## Cu₃CrTeSe₃ (space group R3m, no. 160)
DFT-PBEsol results
mixing enthalpy with respect to P4̄3m CrCu₃Se₄ and P4̄3m CrCu₃Te₄: -0.793 meV atom⁻¹
isotropic Poisson ratio (VRH): 0.292
polycrystalline longitudinal sound velocity: 3.269 km/s
aggregate shear-wave velocity VS: 1.772 km/s
Debye temperature ΘD from the average sound velocity: 210.7 K